Within PET-OMat-S (machine-learned potential), Hf8Ru3Pt [P4/mmm] is found to have a cell volume per atom of 18.8 Å³/atom.